According to r²SCAN+rVV10, the reaction Ge-Se + H2 → Ge-H + H-Se of one molecule with one Ge-Se bond in amorphous phase of GeSe₂ (in the product state after cleavage of one typical Ge–Se bond (length 2.37 Å, Ge–Se–Ge angle 98°, Ge center bound to 4 Se, departing Se to 2 Ge)) (remark: a learned potential made the glass) has a Bader charge of the attacked Ge of 1.06 e, a Bader charge of the leaving Se of -0.14 e, a Bader charge of the molecule's attacking H of -0.26 e and a Bader charge of the transferred H of -0.06 e.